| crystal | system | theory | remark | harmonic frequency [cm⁻¹] | anharmonic vibrational frequency in the Morse approximation [cm⁻¹] | vibrational wavenumber in the harmonic approximation with hydrogen exchanged for deuterium [cm⁻¹] |
|---|---|---|---|---|---|---|
| α-cristobalite SiO2(101) with 4.9 single silanols per nm² | band of the O-H stretch of OH bonded to Hf (one mode per cell) at the reacting site after the step Hf-O-H* + TiCl4 → Hf-O-TiCl3* + HCl (earlier: HfCl4 binds at O-H and loses Cl as HCl, then H2O replaces the grafted group's Cl with OH, releasing HCl (three times)), 1.6 nm² cell | r²SCAN+rVV10 | such values missed their lab check in r2SCAN+rVV10; the product may have lower forms | 3860 | 3675 | 2812 |